NaSbF6 (Fm-3m); GLLB-SC (remark: doubtful); m_h* (harmonic average over directions) 6.893 mₑ
Co5Pt2Cu (P3m1); DFT (LDA); electronic density of states near the Fermi level (within about 0.2 eV) 0.895 states/eV per atom; spin polarisation near the Fermi level -58.33 %; largest local magnetic moment (spin contribution) 1.812 Bohr magnetons
Cd3MgZn2O6 (P31m); r²SCAN+D3(BJ)-ATM; wavenumber of the lowest-lying optical phonon at the Brillouin zone centre (negative if imaginary) 70.02 cm⁻¹
B1 CaS, +1.5% biaxial strain in the (001) plane, other dimensions held; optB88-vdW; m_h* (harmonic average over directions) 0.512 mₑ; strain energy 4.560 meV per atom; average in-plane stress (tensile positive) 2.192 GPa